Computed values

low-density a-InGaZnO₄ (ρ = 4.75 g/cm³), O atom (bonded to 1 In, 1 Ga and 1 Zn; 3.47 Å from the defect) at interstitial H (charge -1; as H on metal; nearest metals In at 1.8 Å, Ga at 2.7 Å, Zn at 2.8 Å, Ga at 3.1 Å and In at 3.3 Å) by r2SCAN meta-GGA (remark: not checked against measurements; a learned potential made the glass; usually not the lowest form at this charge; without the cell's charged background, about 0.2 eV higher per unit of positive charge; with the core hole its sign may differ) => initial-state ΔBE(O 1s) vs. the O mean in the defect-free film 0.31 eV, initial-state contribution to the O 1s binding energy shift, referenced to the same atom with no defect present 0.10 eV